[HSE] monoclinic HfO2 (P21/c), S on O's site next to Sr on Hf's site, charge +1, spin 1/2, on the O site with 3 Hf at a mean 2.08 Å, about C1 symmetry, nucleus: O with 3 Hf at 2.04 to 2.13 Å, 2.55 Å from the atom with the most spin (remark: this charge is never the stable one): isotropic ¹⁷O hyperfine constant A_iso = -18.2 MHz, electron–nuclear dipolar coupling constant T for ¹⁷O (A∥ = A_iso + 2T) = -9.11 MHz, ¹⁷O quadrupole coupling constant = 1.00 MHz, asymmetry parameter η = 0.46, net unpaired spin inside the atomic Voronoi polyhedron = 0.057 electrons, s-projected spin magnetization within the atom's PAW sphere = 0.002 electrons
[DD-PBE0 on HSE06 geometries] m-ZrO₂, substitutional Te on the O site, charge +1, spin 1/2, on the O site with 3 Zr at a mean 2.09 Å, about C1 symmetry, nucleus: O with 3 Zr at 2.11 to 2.37 Å and 1 Te at 2.40 Å, 2.4 Å from the atom with the most spin (remark: this charge is never the stable one): isotropic ¹⁷O hyperfine constant A_iso = -56.6 MHz, electron–nuclear dipolar coupling constant T for ¹⁷O (A∥ = A_iso + 2T) = -25.2 MHz, ¹⁷O quadrupole coupling constant = 1.96 MHz, net unpaired spin inside the atomic Voronoi polyhedron = 0.156 electrons
[PBEsol on HSE06 geometries] B1 MgO, complex of substitutional Ga on the Mg site and substitutional Ga on the Mg site, charge -1, spin 1/2, about C2h symmetry, nucleus: O with 5 Mg at 2.01 to 2.11 Å, 2.44 Å from the atom with the most spin, mean of 2 alike (remark: this charge is never the stable one): isotropic ¹⁷O hyperfine constant A_iso = -46.4 MHz, electron–nuclear dipolar coupling constant T for ¹⁷O (A∥ = A_iso + 2T) = -6.57 MHz, ¹⁷O quadrupole coupling constant = 0.12 MHz, net unpaired spin inside the atomic Voronoi polyhedron = 0.048 electrons
[HSE] HfZrO4 (Pc), Si on Hf's site next to interstitial O, polar orthorhombic phase, Hf and Zr in alternate (001) planes, charge -1, spin 1/2, about C1 symmetry, nucleus: O with 2 Zr at 2.03 to 2.18 Å and 1 Hf at 2.12 Å, 4.57 Å from the atom with the most spin (remark: this charge is never the stable one): isotropic ¹⁷O hyperfine constant A_iso = -4.42 MHz, electron–nuclear dipolar coupling constant T for ¹⁷O (A∥ = A_iso + 2T) = -3.17 MHz, ¹⁷O quadrupole coupling constant = 1.62 MHz, asymmetry parameter η = 0.58, net unpaired spin inside the atomic Voronoi polyhedron = 0.017 electrons, s-projected spin magnetization within the atom's PAW sphere = 0.001 electrons